| compound | symmetry | experimental value | theory | result |
|---|---|---|---|---|
| Y₃NS₂ | Immm | - | DFT (r2SCAN) | density of states at the Fermi level 0.33 per eV per atom |
| Fe₂IrGa | F4̄3m | - | DFT (r2SCAN) | dNN(Fe–Fe) 2.56 angstrom; closest Fe–Ga contact distance 2.56 angstrom; closest Fe–Ir contact distance 2.56 angstrom |
| Nb₄SnB₂P | P6̄m2 | - | DFT (r2SCAN) | Drude plasma frequency 3.53 eV; rms Fermi velocity ⟨v_F²⟩^(1/2) 4.48 ×10⁵ m/s; product of electrical resistivity ρ and carrier mean free path λ 18.9 ×10⁻¹⁶ Ω m²; ωp,min 3.46 eV; ωp,max 3.56 eV; ρλ along the most favorable axis 17.7 ×10⁻¹⁶ Ω m² |
| HfTiO4 | P-1 | HfTiO4 (orthorhombic, Pbcn): optical gap = 3.42 eV (film, annealed, indirect allowed transition, XPS Hf:Ti 0.38:0.62, optical absorption) | r²SCAN with spin–orbit coupling | SOC-corrected r2SCAN band gap 3.64 eV |